At the DFT-r2SCAN level, Co3PtNi2 (space group I41/amd) shows a heat of formation of -0.07 eV atom⁻¹.
At the DFT (LDA) level, KNaPdS2 (space group Cmc2_1) (remark: doubtful: it includes the strain energy of another functional's geometry) shows a heat of formation of -0.98 eV atom⁻¹.
According to DFT-PBEsol, SrNi2Zn3 (space group Cmcm) has a heat of formation of -0.26 eV atom⁻¹.
At the DFT (LDA) level, V2W3Sn (space group Cmmm) (remark: doubtful: it includes the strain energy of another functional's geometry) shows a heat of formation of 0.25 eV atom⁻¹.